DFT results

PBE0-D3(BJ) on r2SCAN+rVV10 geometries predicts that the reaction Si-O + H2 → Si-H + H-O of one molecule with one Si-O bond in Hf2Si2O5N2 with an amorphous structure (single site chosen for low TS energy: bond length 1.64 Å, attacked Si bound to 3 O and 1 N, leaving O bound to 1 Si and 2 Hf at 90° and 138° to the reacting bond) (remark: a learned potential made the glass) has a calculated gap of the cell at Γ (before the molecule comes) of 4.96 eV and a calculated gap of the cell at Γ (with the molecule beside it, before it reacts) of 4.97 eV.